DFT-r2SCAN run on Pb₃Ru₃O₁₀ (space group P23) finished: calculated band gap = 0.00 eV
DFT-HSE06 run on La₆Bi₈O₂₁ (space group C2/m) finished: calculated band gap = 3.46 eV